Task: estimate the DFT-r2SCAN result for Ge on Zr's site next to Sc on Zr's site in monoclinic ZrO2 (P21/c) (charge -1, atom: Sc with 7 O at 2.03 to 2.67 Å, part of the defect).
Answer: net Bader charge on Sc in the ground state 2.10 e

Task: estimate the DFT-r2SCAN result for an extra Sc atom in OSG (SiCOH) with a methyl group on every Si (charge 0, mean over cells' lowest sites) (remark: the glass is a bond-switching model).
Answer: Bader charge of Sc 1.62 e and net magnetic moment (spin) 1 μ_B

Task: estimate the r2SCAN+rVV10 result for one Sc atom on free-standing monolayer 1H-MoTe2 with O in place of one Te of the upper face (where it lands from above).
Answer: Bader charge of Sc 1.56 e, site-projected moment of Sc (Hirshfeld scheme) 0.14 μ_B, net magnetic moment (spin) 1 μ_B, minimum Sc–O separation 1.93 Å, minimum Sc–Mo separation 2.72 Å and minimum Sc–Te separation 2.77 Å